DFT results

formula & space group & theory & N(EF) [per eV per atom] \\
\hline
Zr8Pd3Zn & P4/mmm & r²SCAN & 0.59 \\
hexagonal LiNi₆Si₆ & P6/mmm & r²SCAN & 0.22 \\
tetragonal Mg₅Rh₄Bi & P4/mmm & r²SCAN & 0.39 \\
tetragonal La₂Rh₃IrSi₄ & P-4m2 & r²SCAN & 0.47 \\
cubic HfNi₄Zn & F-43m & r²SCAN & 0.69 \\
hexagonal Au₂Ge₃ & P6₃/mmc & r²SCAN & 0.36 \\
monoclinic FePt₈Zn₂ & C2/m & r²SCAN & 0.80 \\
HfZr2 & Cmcm & r²SCAN & 0.69 \\
monoclinic Nb₆W₂Mo & C2/m & r²SCAN & 0.95 \\
orthorhombic Y₅RhPd₂ & Pbam & r²SCAN & 0.76 \\
tetragonal MgRuSn & P4/nmm & r²SCAN & 0.41 \\
Dy2Ni12P7 & P-6 & r²SCAN & 0.47 \\
Y2Au2Sn & P4/mbm & r²SCAN & 0.36 \\
orthorhombic Y₃In₅ & Cmcm & r²SCAN & 0.48 \\
orthorhombic MgAg₃Au & Cmcm & r²SCAN & 0.26 \\
NbWMo2 & F-43m & r²SCAN & 0.47 \\
triclinic CsMgCo₂Br₈ & P-1 & r²SCAN+U+rVV10 & 0.73 \\
Ca2Sc2Bi2P & I4/mmm & r²SCAN+rVV10 & 0.60 \\
tetragonal Zr₃RuRh₂ & P4/mmm & r²SCAN & 0.77 \\
rhombohedral Zr₄C₃N & R-3m & r²SCAN & 0.14 \\
monoclinic La₂W₂C₃ & P2₁/c & r²SCAN & 0.40 \\
tetragonal La₄ZrP₅ & I4 & r²SCAN+rVV10 & 0.23 \\
tetragonal Y₅Al₃C₄ & P4/mbm & r²SCAN & 0.35 \\
monoclinic GaSn₄Se₆ & Cc & r²SCAN+rVV10 & 0.14 \\
cubic Ba₃SbO & Pm-3m & r²SCAN+rVV10 & 0.51 \\
tetragonal Y₅Au₄In & P4/mmm & r²SCAN & 0.58 \\
monoclinic NbVCu & P2₁/m & r²SCAN & 0.79 \\
tetragonal MgRh₂CuB & P4/mmm & r²SCAN & 0.084 \\
Ca6Ni2Cu & Immm & r²SCAN & 0.65 \\
rhombohedral LaRhP₂ & R-3m & r²SCAN & 0.016 \\
cubic WBe₂₂ & Fd-3m & r²SCAN & 0.16 \\
K2Ag2Te3 & Cmcm & r²SCAN+rVV10 & 0.075 \\